DFT results

[PBE] clinopyroxene MgGeO3 [C2/c], (001) surface, 10.3 Å film: ionization energy = 6.62 eV
[PET-OMat-S (machine-learned potential)] wolframite-type ScNbO4 [P2/c, monoclinic], neutral scandium on the niobium site (Sc_Nb), 24-atom cell, chemical potentials of the pure elements: defect formation energy = 2.82 eV
[PBE] Pb2SnS3 [P21/m]: energy of formation = -0.51 eV/atom
[PBEsol] hexagonal Mg2AsBr [P-6m2, hexagonal]: volume = 25.6 Å³/atom